DFT results

O-deficient site (V_O) with added H close to the a-HfO2/a-SiO2 interface, distance from interface 1 into the amorphous SiO2: 0.8 Å by r2SCAN (remark: one site in one model; a nearby site is lower; a lower state of another sort isn't counted; the passivant doesn't stay bonded at the defect; not checked against measurements) => binding energy (positive if bound) relative to interstitial H 4.0 Å into the amorphous SiO2 (Fermi level at the VBM of amorphous HfO2) 0.42 eV